Compound	Space group	Case	Functional	Remark	Result
cubic Ag	Fm-3m	substitutional Ti (Ti_Ag)	r²SCAN + defect scattering theory	it's magnetic in only some functionals	residual resistivity per atomic percent in the dilute limit 8.34 μΩ cm per at.%
Ir(111) surface with a 1/4 ML (2×2) oxygen overlayer in fcc hollow sites	-	surface Ir atom (bonded to 9 Ir, and to O of the adsorbate; 1.2 Å below the adsorbate-free surface's top heavy atom) beside reacted HCHO (split into CHO (on Ir and O) and H (on Ir)), surface coverage 0.98 nm⁻²	PBEsol ΔSCF on r²SCAN+rVV10 geometries	other products may be lower	iridium 4f7/2 electron binding energy below the Fermi level after calibration against a single experimental peak 60.62 eV; Ir 4f7/2 CLS relative to the substrate component -0.19 eV